DFT results

Li4ZnN3H3 (Imm2) by r2SCAN shifted to the HSE06 gap → photon energy at which the direct absorption coefficient reaches 1 μm⁻¹ 3.52 eV, theoretical absorption threshold measured from the band-gap energy 0.03 eV, photon energy at which the direct absorption coefficient reaches 10 μm⁻¹ 4.87 eV, α_dir(589 nm) 0.00 per μm, ideal solar cell efficiency for a 0.5 μm thick absorber with direct absorption only 1.1 %